DFT results

rhombohedral Cd4ZnS4Se (space group R3m) ((0001) plane strained biaxially by +1.2%) was studied in rev-vdW-DF2, where its atomic volume equals 25.8 A^3/atom.
tetragonal YMn2GeSi (space group I4mm) was studied in GGA-PBEsol, where its atomic volume equals 15.6 A^3/atom.
CaAl2SiGeO8 (space group P3) was studied in r²SCAN, where its formation energy per atom equals -2.95 eV per atom.
trigonal AuSnSb (space group P3m1) was studied in HSE06, where its lowest Γ-point phonon frequency excluding acoustic modes (imaginary reported as negative) equals 84.42 cm⁻¹.
monoclinic Mg4ZnS2Te2Se (space group Cm) was studied in r²SCAN, where its average distance d_avg from Se to the 4 nearest atoms equals 2.582 Å and its average distance d_avg from Te to the 4 nearest atoms equals 2.733 Å.
Within HSE06, monoclinic Sr2Ca2Mg2As3P (space group Cm) is found to have a CBM effective mass of 0.33 m_e.
orthorhombic MgZr3Pt2CuAl2 (space group Amm2) was studied in r²SCAN, where its atomic volume equals 17.8 A^3/atom.
Within rVV10, triclinic AlSeH (space group P1) is found to have a computed lowest direct bandgap of 2.448 eV.
Within PET-OMAD-S (machine-learned potential), orthorhombic Mg2Pd2Al (space group Immm) (+1% axial strain in the [001] direction) (remark: without LO-TO splitting) is found to have a highest optical phonon frequency at Γ of 376 cm⁻¹.
Within GGA-PBEsol, cubic Mg2Si (remark: doubtful: the gap is so narrow that the bands may be crossed or inverted) is found to have a computed VBM–CBM gap of 0.11 eV. In the lab, Mg2Si (Fm-3m) shows a band gap of 0.77 eV (cubic).
cubic CuIn2 (space group Fm-3m) was studied in SevenNet-l3i5 (machine-learned potential), where its atomic volume equals 21.9 A^3/atom.
alpha-LiIO3 (P = 10 GPa) was studied in HSE06, where its computed lowest direct bandgap equals 4.699 eV.